Crystal	Case	Theory	Remark	Infrared intensity per cell for polarization perpendicular to the surface [km/mol]
α-cristobalite SiO2(101) surface with 4.9 single silanol groups per nm²	band of the Si-O stretch of OH bonded to Mo and Si (mixed with the bend of OH bonded to Si; motion of the slab's own bonds; 2 modes per cell) at the reacting site after the step Mo(CO)6 → Mo(CO)5* + CO, 1.6 nm² cell	r2SCAN+rVV10	not checked against measurements; the product may have lower forms	130
H/Si(100)-(2×1) at 1 ML coverage (one H on each dimerized Si)	band of the bend of CH bonded to two C (the 6th highest in wavenumber of 9 such; one mode per cell) at the reacting site after the step Si-H* + SiPh(OMe)3 → Si-SiPh(OMe)2* + MeOH, 1.2 nm² cell	rev-vdW-DF2	not checked against measurements; the product may have lower forms	0.0
NH2/NH-terminated β-Si3N4(0001) (6.0 NH2 nm⁻², 6.0 NH nm⁻²)	band of the Si-N stretch of NH2 bonded to Hf and Si (the higher in wavenumber of 2 such; 3 modes per cell) at the reacting site after the step N-H* + HfBr4 → N-HfBr3* + HBr, 1.5 nm² cell	GGA-PBEsol	not checked against measurements; the product may have lower forms	73